Computed values

crystal & symmetry & case & method & remark & result \\
\hline
tungsten disilicide & I4/mmm, #139 & substitutional silver on the silicon site, rich conditions defined by equilibrium with the elemental solids or by vacancy formation energies falling to zero, other intermetallic or compound phases disregarded & optB86b-vdW on r2SCAN geometries & not checked against measurements; may not be converged with the cell's size & E_sol(Ag), W-rich, μ_Ag = E_bulk(Ag) 2.06 eV; E_sol(Ag), Si-rich, μ_Ag = E_bulk(Ag) 2.52 eV \\
wurtzite AlN with 16.7% In on the cation sublattice & - & film orientation (0001), +1% biaxial strain, single quasi-random Al40In8N48 supercell, mono-domain & DFT-r2SCAN & not checked against measurements & e33 1.50 C m⁻²; e31 -0.51 C m⁻²; e15 -0.27 C m⁻²; e31,f piezoelectric coefficient of a substrate-clamped film -0.97 C m⁻² \\
Si(111) terminated by one H atom per outermost Si atom & - & reaction Si-H* + Hf(NEtMe)4 → Si-Hf(NEtMe)3* + HNEtMe (ligand exchange on a hydrogen-ended surface), in-plane supercell area 1.15 nm² & rev-vdW-DF2//r2SCAN+rVV10 & not checked against measurements; crowded by its periodic images & barrier height referenced to the adsorbed state 0.65 eV; apparent barrier referenced to separated reactants -0.07 eV; reverse barrier from the adsorbed products 0.18 eV \\
isolated slab with 7 metal-atom layers built from bulk P21/c Hf0.5Zr0.5O2 in the (100) orientation & - & interleaved Hf and Zr atomic planes, adsorbate-free & r2SCAN on r2SCAN+rVV10 geometries & not checked against measurements & specific surface energy (mean of both faces) 2.05 J/m^2; energy measured from that of the bulk P21/c monoclinic structure 502.0 meV per cation; absolute difference in E_vac between the top and bottom surfaces 0.22 eV \\
hydrogenated amorphous silicon carbide (SiC:H) with 42% H (modelled as Si40C44H60) & - & one NO molecule, at one cell's lowest site, centred 2.39 Å from the nearest atom of the undisturbed glass, closest contact O to H 2.42 Å & rev-vdW-DF2 on r2SCAN+rVV10 geometries & not checked against measurements; the glass is a bond-switching model; the search can miss sites where the gas takes an electron or reacts & ΔE_sol (free gas → dissolved state, negative if exothermic) -0.19 eV \\
elementary step CH3NH* → CH3* + NH* on Si-terminated IrSi(011) (b < a < c setting) & - & - & rev-vdW-DF2 & this method missed its lab check & activation energy from the adsorbed reactant 2.68 eV \\
gas-phase reaction MoOCl4 + SiH(OSiH3)3 → MoH(OSi(OSiH3)3)Cl4 & - & second reactant: a molecular model of a hydride; surface modeled: silica & PBE0-D3(BJ)//ωB97X-D3(BJ) & not checked against measurements & enthalpy barrier at 298 K with respect to the free reactants on the singlet potential energy surface 81.1 kJ mol⁻¹ \\
clean (010)-oriented NiSi surface (Pnma convention, b shorter than a and c) & - & C atom (in C10H10Ru; bonded to 2 C and Ru, and to Si of the surface) of reacted RuCp2 (rearranged), surface coverage 0.89 nm⁻² & RPBE ΔSCF on r2SCAN+rVV10 geometries & not checked against measurements; the thin slab distorts; the surface is metastable, as it has a lower form; other products may be lower & ΔBE(C 1s) vs. C bonded to H, 2 C and Ru in RuCp2(g) after adding Φ of the adsorbate-free surface -0.98 eV \\
isolated neutral Hg–Bi diatomic system & - & lowest-lying state found, taken as positive with the positive pole at Bi & scalar-relativistic r2SCAN & - & electric dipole moment μ(r = 2.8 Å) 0.41 D; electric dipole moment μ(r = 3 Å) 0.29 D \\
gaseous SeOBr2 & - & name: dibromooxoselenium & binary-encounter-Bethe (BEB) theory on Hartree-Fock orbitals with an ωB97M-V threshold & not checked against measurements & total electron impact ionisation cross-section at 12 eV 0.228 Å²; total electron impact ionisation cross-section at 15 eV 1.78 Å²; total electron impact ionisation cross-section at 20 eV 4.60 Å²; total electron impact ionisation cross-section at 30 eV 8.34 Å²; total electron impact ionisation cross-section at 50 eV 11.3 Å²; total electron impact ionisation cross-section at 70 eV 11.9 Å² \\
wurtzite GaN with 16.7% B on the cation sublattice & - & (0001) film, biaxial strain ε = +3%, one quasi-random cation arrangement in a Ga40B8N48 cell & DFT-r2SCAN & the same calculation in HSE06 missed its lab check & calculated Eg (counting any defect levels) 2.03 eV \\
dissociative ionization of gaseous LuCl2 into LuCl + Cl⁺ + 2 e⁻ by electron impact & - & - & ωB97M-V//ωB97X-D3(BJ) & not checked against measurements & thermochemical reaction threshold ΔE(0 K) 17.32 eV \\
anatase-structured TiO2 & - & pseudomorphic (112) layer, biaxial strain ε∥ = 0%, I41/amd, indexed on the ideal anatase cell with b ≥ a, one domain, constant-strain conditions at 0 K & r2SCAN+rVV10 with PBEsol's Born charges and ε∞ & this method missed its lab check & average total (electronic + ionic) dielectric constant 47.8; static dielectric constant εs normal to the film plane 50.4; εa(0) 57.8; b-axis static dielectric constant 57.8; static dielectric constant along c 27.7 \\
Si (Fd-3m) with Bi on 3.12% of the Si sites (1.5×10²¹ cm⁻³) & - & periodic array of neutral dopants, at the undoped r2SCAN lattice, no spin-orbit coupling & LAK on r2SCAN geometries & not checked against measurements & penetration of the Fermi level into the rigid conduction band of the undoped host filled with as many electrons 0.341 eV; Fermi-level density of states N(EF) for the same number of electrons in rigid host bands 8.1e+21 per eV per cm³ \\
reaction InClBr2(g) → InClBr(g) + Br(g) & - & - & B2GP-PLYP-D3(BJ)//ωB97X-D3(BJ) & not checked against measurements & energy required to break the bond at T = 0 K 3.13 eV \\
cubic BAs & F-43m & Mg on B's site, charge -1, no free-carrier scattering, 1e20 defects/cm³ & PBEsol (partly with r2SCAN force constants) + T-matrix and Boltzmann transport & the same calculation in r2SCAN missed its lab check on dopants that give free carriers & average phonon-defect relaxation rate 1/τ at 1.5 THz, force-constant change only 0.84 ns⁻¹; average phonon-defect relaxation rate 1/τ at 2 THz, force-constant change only 3.5 ns⁻¹; average phonon-defect relaxation rate 1/τ at 3 THz, force-constant change only 180 ns⁻¹; average phonon-defect relaxation rate 1/τ at 4 THz, force-constant change only 130 ns⁻¹; average phonon-defect relaxation rate 1/τ at 6 THz, force-constant change only 70 ns⁻¹; average phonon-defect relaxation rate 1/τ at 8 THz, force-constant change only 55 ns⁻¹ \\
zirconium & P63/mmc, #194 & ruthenium interstitial & DFT-r2SCAN & not checked against measurements & Ru defect formation energy (reference: elemental bulk Ru) 0.72 eV \\
W in place of Ti at the 180° domain wall on (100) in tetragonal PbTiO3 & - & with a and b clamped to SrTiO3, charge +2, defect at (0.5, 0.5, 0.5) of the non-polar parent's cell, one defect per 65 Å² of wall, wall moving held flat & HSE06 on r2SCAN+rVV10 geometries & not checked against measurements; may not be converged with the cell's length & total barrier to moving the same area of domain wall with no defect present 0.402 eV \\
polar orthorhombic (Pca21) HfO2 with Ce on 37.5% of the cation sites & - & stress-free, one quasi-random Hf20Ce12O64 cell & r2SCAN+rVV10 & the polar phase is strongly distorted & density 9.007 g/cc; effective polar phonon wavenumber 225 1/cm \\
gas-phase dissociation SiMe2(NC4H8)⁺ → SiMe(NC4H8) + CH3⁺ & - & ligand: pyrrolidino & ωB97M-V//ωB97X-D3(BJ) & not checked against measurements & dissociation energy at 0 K 6.51 eV \\
amorphous Ga-Zn-O with Ga:Zn = 1:1 & - & Zn atom (neighbours O at 1.91 and 1.92 Å; nearest metal Ga at 2.66 Å; 2.25 Å from the defect) with the most spin in its sphere at an O vacancy holding one H (charge 0; as H on metal; the missing O was bonded to 2 Ga and 2 Zn; nearest metals Zn at 1.9 Å, Ga at 2.1 Å, Ga at 2.1 Å, Zn at 2.3 Å and Zn at 3.2 Å) & LAK on r2SCAN geometries & not checked against measurements; a learned potential made the glass; the isotropic part lacks core polarization; this form is never the stable one in HSE06 & isotropic ⁶⁷Zn hyperfine coupling constant 424 MHz; zinc-67 principal hyperfine parameter A of smallest magnitude 410 MHz; ⁶⁷Zn hyperfine principal value (intermediate in magnitude) 415 MHz; principal value of A(⁶⁷Zn) with the largest magnitude 448 MHz \\
hafnon (hafnium silicate) & - & defect pair of the hydrogen interstitial and substitutional boron on the silicon site, minimum-energy configuration at every charge state & DFT-HSE06 & not checked against measurements & formation energy change ΔE_form of the defect in charge state 0 for a -1.5% hydrostatic change in cell volume -60 meV; formation energy change ΔE_form of the defect in charge state 0 for a +1.5% hydrostatic change in cell volume 46 meV; strain-induced shift in formation energy under -2% in-plane biaxial strain on (001), charge state q = 0 -45 meV; strain-induced shift in formation energy under +2% in-plane biaxial strain on (001), charge state q = 0 -21 meV; change in defect formation energy at -1% strain under uniaxial stress along [100] for charge state 0, most favorable orientation -45 meV; change in defect formation energy at +1% strain under uniaxial stress along [100] for charge state 0, most favorable orientation -40 meV \\
a Si dangling bond (backed by two Si and one O) with B in place of the Si near the interface of Al2O3 on Si(001) & - & 0.6 Å into the Si from interface 2, the lower (001) face of Si against Al2O3 & HISS & one site in one model; one charge is only metastable; the same calculation in HSE06 missed its lab check & 0/-1 CTL with respect to the VBM of Si 1.81 eV; -1/-2 CTL with respect to the VBM of Si 2.23 eV \\
β-Si3N4(0001) with 6.0 NH2 and 6.0 NH per nm² & - & reaction N-H* + SiMe3(NEt2) → N-SiMe3* + HNEt2 (first ligand exchange), 1.50 nm² cell & HSE06-D3(BJ)//r2SCAN+rVV10 & not checked against measurements; the by-product is still bonded & reaction energy from separated reactants to adsorbed products, before desorption 0.98 eV \\
Pca2_1 ZrO2:Ce (6.25% of cation sites) with the dopants placed in successive adjacent cation planes perpendicular to the polar phase's c axis & - & cell and ions relaxed to zero stress, Zr30Ce2O64 cell, single-domain state, 1 along the long axis, 3 along P measured from the fluorite phase & DFT (LDA) & not checked against measurements & elastic stiffness constant C11 389 GPa; elastic stiffness constant C22 390 GPa; elastic stiffness constant C33 367 GPa; elastic stiffness constant C23 135 GPa; elastic stiffness constant C13 130 GPa; elastic stiffness constant C12 166 GPa \\
intermediate in the gas-phase exchange of ligands between TiCl4 and AlH(CH3)2 to give TiHCl3 and Al(CH3)2Cl & - & singlet spin state, old bonds retained alongside the new & PW6B95-D3(BJ)//ωB97X-D3(BJ) & not checked against measurements & relative enthalpy at 298 K (vs. separated reactants) -87.1 kJ mol⁻¹ \\
Cu(111) (clean surface) & - & RuO4 adsorbed on a full inhibitor layer of butylamine (bound by BuNH2 → C4H10N* + ½ H2; 6.1 per nm²), less one molecule per cell,, in-plane cell area 1.48 nm² & optB88-vdW//r2SCAN+rVV10 & not checked against measurements & molecular ΔE_ads (negative for binding) -2.87 eV \\
monoclinic HfO2 & P21/c & Ni on Hf's site, charge -1, spin 1/2, about C1 symmetry, nucleus: O with 3 Hf at 2.13 to 2.30 Å and 1 Ni at 2.22 Å, 2.22 Å from the atom with the most spin & DFT-HSE06 & the ground state is unsure & isotropic ¹⁷O HFCC -7.71 MHz; ¹⁷O anisotropic hfi parameter (A∥ − a)/2 1.33 MHz; eQV_zz/h at the ¹⁷O nucleus -2.47 MHz; asymmetry parameter of the electric-field-gradient (EFG) tensor 0.24; integrated spin magnetization in the atom's Voronoi volume -0.011 electrons; s contribution to the site's PAW-sphere spin magnetisation 0.001 electrons \\
gas-phase ion-pair dissociation e⁻ + GeO(OH) → Ge(OH)⁺ + O⁻ + e⁻ & - & - & CCSD(T)//ωB97X-D3(BJ) & not checked against measurements & thermochemical reaction threshold ΔE(0 K) 9.60 eV \\
splitting of Si(OSiH3)(CH3)2–OSiH3 (a cluster mimicking low-k organosilica) at the Si–O bond by OH⁻ under aqueous conditions & - & with 3 extra explicit water molecules and 1 M etchant, via an associative route & PBE0-D3(BJ)/SMD//B3LYP-D4 & this method missed its lab check & relative Gibbs energy of the pre-reactive complex (25 °C, separated reactants as zero) 35.0 kJ mol⁻¹; G(TS1) − G(separated reactants) for Si–O formation at 25 °C 70.9 kJ mol⁻¹; ΔG(separated reactants → intermediate adduct) at 25 °C 53.2 kJ mol⁻¹; free energy of the second transition state (Si–O bond breaking) relative to the isolated reactants at 25 °C 63.3 kJ mol⁻¹; relative free energy of the product complex (PC) at 25 °C, with the sum of the isolated reactants set to zero 1.4 kJ mol⁻¹ \\
pseudomorphic Ta on Ir(100) & - & - & DFT-PBEsol & the same calculation in r2SCAN+rVV10 missed its lab check on wetting & ΔE per atom for adding monolayer 1 from unstrained bulk metal (< 0 for wetting) -0.41 eV; film growth energy per atom for monolayer 2, referenced to the relaxed bulk metal -0.13 eV; film growth energy per atom for monolayer 3, referenced to the relaxed bulk metal 0.23 eV; Δγ for the first monolayer, bulk-metal reference -0.90 J/m^2; mean adatom binding energy in the first ML, gas-phase atom reference (positive = bound) 9.34 eV; burial energy per atom of the first monolayer, below the substrate's top layer -0.92 eV \\
SiBCN glass (H atomic fraction 8%, model stoichiometry Si28B24N54C8H10) & - & reaction B-C + H2 → B-H + H-C of one molecule with one B-C bond, at one 1.72 Å bond picked for a low transition state, with the attacked B bonded to 1 N and 2 C, and the leaving C to 4 B at angles of 87°, 109° and 119° to the bond, with the molecule beside it, before it reacts & r2SCAN+rVV10 & the glass is a bond-switching model & B···C separation of the attacked centre and the leaving atom 1.72 Å; distance of the molecule's attacking hydrogen atom from the attacked boron atom 4.62 Å; H(attacking)–H(transferred) distance 0.75 Å; leaving C–transferred H separation 5.83 Å \\